Simulation summary

r²SCAN run on amorphous In-Ga-Zn-O (In:Ga:Zn = 3:2:1), O atom (bonded to 1 In, 2 Ga and 1 Zn; 3.51 Å from the defect) at interstitial H (charge -1; as H on metal; nearest metals In at 1.8 Å, Ga at 2.5 Å, Zn at 2.7 Å, In at 3.0 Å and Ga at 3.1 Å) (remark: such values missed their lab check; a learned potential made the glass; usually not the lowest form at this charge) finished: quadrupole coupling C_Q of ¹⁷O = -2.69 MHz, field-gradient asymmetry η = 0.74
HSE06 on r2SCAN geometries run on non-crystalline In-Ga oxide of metal composition In:Ga = 3:1, O atom (bonded to 4 In; 2.88 Å from the defect) at interstitial H (charge -1; as a hydroxyl; nearest metals In at 2.5 Å, In at 2.5 Å, In at 2.6 Å, In at 2.8 Å and In at 3.2 Å) (remark: such values missed their lab check; a learned potential made the glass; metals trap two of the electrons, and in HSE06 such forms are almost never as stable as charge +1; includes a lasting rearrangement of the glass) finished: quadrupole coupling C_Q of ¹⁷O = -1.73 MHz